r2SCAN meta-GGA predicts that orthorhombic LiAcCd2O4 (space group Cmcm, orthorhombic) has an average net Bader charge per Li atom of 0.88 e, an average net Bader charge per Cd atom of 1.22 e, an average net Bader charge per Ac atom of 2.22 e and an average net Bader charge per O atom of -1.38 e. r2SCAN meta-GGA gives La2MgRh4Sb3 (space group P-4m2) a Rh–Sb nearest-neighbor distance of 2.57 angstrom, a Mg–Rh nearest-neighbor distance of 2.64 angstrom and a La–Rh nearest-neighbor distance of 3.36 angstrom.